{"compound": "TiHfO4", "space_group": "I41/a", "system": "at the lattice parameters of TiGeO4", "method": "HSE06", "calculated minimum direct band gap [eV]": 5.558}
{"compound": "Ca4SSe3", "space_group": "P4/mmm", "method": "PBEsol", "calculated minimum direct band gap [eV]": 1.905}
{"compound": "PbGa2Te4", "space_group": "Cccm", "method": "DD-PBE0", "calculated minimum direct band gap [eV]": 1.222}
{"compound": "Ge2Sn4Se5Te", "space_group": "P3m1", "system": "-0.5% (11-20) biaxial strain", "method": "HSE12", "calculated minimum direct band gap [eV]": 0.571}
{"compound": "MgHgTe2", "space_group": "I-42d", "method": "DD-RSH-CAM", "calculated minimum direct band gap [eV]": 1.736}
{"compound": "BaSrCd2O2S2", "space_group": "P3m1", "method": "r2SCAN", "calculated minimum direct band gap [eV]": 2.441}
{"compound": "Y3Sc2AlN6", "space_group": "P4/mmm", "method": "optB88-vdW", "remark": "doubtful: the gap is so narrow that the bands may be crossed or inverted", "calculated minimum direct band gap [eV]": 0.125}
{"compound": "ZnIn2GeO6", "space_group": "R-3", "method": "PBEsol", "calculated minimum direct band gap [eV]": 1.341}